Computed values

According to r²SCAN+rVV10, the reaction HCl(g) → HCl(surface, split or whole) on initially bare amorphous Al₂O₃ surface at an adsorbed HCl coverage of 7.2 nm⁻² (1.11 nm² cell) (remark: not checked against measurements; a rebuilt layer, which a real surface needn't reach; one patch of a glass that a learned potential made) has an avg. reaction energy, zero to current coverage of -1.32 eV and a ΔEr averaged over the coverage interval starting at 5.4 nm⁻² and ending at this coverage of -0.79 eV.
According to r²SCAN+rVV10, SiMe3F adsorbed on hydroxylated anatase TiO2(001), with 4.7 terminal OH per nm² (coverage 0.78 per nm², intact) (remark: the real surface's reconstruction is left out) has a net QTAIM charge of the adsorbate of 0.02 e and an E_vac(after adsorption) − E_vac(before adsorption) of -0.31 eV.
At the RPBE on r²SCAN+rVV10 geometries level, In adatom on suspended single-layer 1H-MoS₂ with a single Re_Mo substitution (remark: the same calculation in r2SCAN+rVV10 missed its lab check) shows an adsorption energy at the most stable site, relative to the isolated atom (positive = bound) of 1.06 eV, a transition-state energy relative to the isolated atom, for passage through the sheet of 5.20 eV, an energy relative to an adatom on the pristine sheet at its deepest site of -0.39 eV and an energy at the through-sheet saddle point with respect to an adatom on the defect-free sheet of 5.87 eV.
According to r²SCAN+rVV10, an unsupported (111) nanosheet comprising 3 cationic layers of orthorhombic Pca21-Hf₀.₅Zr₀.₅O₂ (polar axis c, Hf and Zr in alternate planes, 1×2 cell, with 1 × (O²⁻ added on the positive face and O²⁻ taken off on the negative face) per 91 Å² cell) (remark: not checked against measurements; the k-mesh can miss a band edge) has an ionization energy I at the face with positive polarization charge of 7.06 eV, an ionization potential of the negatively polarized surface of 6.90 eV, an Eea (positively polarised face) of 2.81 eV, a P− surface electron affinity of 2.65 eV and a calculated VBM–CBM gap (counting any surface states) of 4.25 eV.